Calculated properties

* monoclinic (P21/c) HfO2 with Be on 9.38% of the cation sites and compensating vacancies on 4.69% of the O sites, stress-free, one quasi-random Hf29Be3O61 cell: PBEsol (remark: not checked against measurements) pseudocubic lattice parameter, shortest axis 5.103 Å, median of the three pseudocubic lattice parameters 5.144 Å, maximum pseudocubic lattice parameter 5.279 Å